DFT results

| crystal | symmetry | method | absorption of a small sphere in water (400 to 700 nm) [μm²/μm³] | absorption of a small sphere in water (700 to 1350 nm) [μm²/μm³] |
|---|---|---|---|---|
| Ba3ScNb2O9 | P-3m1 | r²SCAN | 1.1 | 17 |
| Ru2AlSi | P4/mmm | r²SCAN | 10 | 16 |
| Sr2Au5Sn2 | C2/m, no. 12 | r²SCAN | 23 | 5.3 |
| Ca7In10 | R-3m | r²SCAN | 17 | 4.8 |
| Ca2Rh2Ge | Fdd2, no. 43 | r²SCAN | 19 | 5.9 |
| Ta6VAl | Pm-3 | r²SCAN | 13 | 3.4 |
| Hf2ZrB6 | P6/mmm, no. 191 | r²SCAN | 14 | 4.8 |
| La2YRhPd2Sn3 | Amm2, no. 38 | r²SCAN | 13 | 3.9 |
| TaW7 | R-3m, no. 166 | r²SCAN | 11 | 4.7 |
| LaNi4Rh | Cmmm, no. 65 | r²SCAN | 14 | 4.0 |
| LaRh2Pd3 | Cmmm | r²SCAN | 15 | 4.2 |
| Sc3IrIn2Al3 | P-62m | r²SCAN | 15 | 5.6 |
| Y5Ga2Bi | I4/mcm, no. 140 | r²SCAN | 19 | 5.9 |
| NbPdAl | I4mm, no. 107 | r²SCAN | 12 | 4.0 |
| Ba2Pd3AuSn4 | P-4m2, no. 115 | r²SCAN | 33 | 5.6 |
| CrPd3 | I4/mmm | r²SCAN | 19 | 4.0 |
| La4SnSb2 | I-42d, no. 122 | r2SCAN+rVV10 | 14 | 7.8 |
| Ba8Au3In2 | Cmmm, no. 65 | r²SCAN | 33 | 11 |
| Na2GaAs2 | C2/m | r²SCAN | 8.1 | 5.2 |
| LaMg6Ag4 | P-6m2, no. 187 | r²SCAN | 22 | 3.5 |
| Y3RuPt2 | P4/mmm, no. 123 | r²SCAN | 25 | 5.0 |
| Ca2MgZn4Ge3 | P-4m2 | r²SCAN | 10 | 5.7 |
| Pt5GeSb | P4/mmm, no. 123 | r²SCAN | 11 | 3.1 |
| TaNb12Bi3 | Pmmm, no. 47 | r²SCAN | 11 | 3.5 |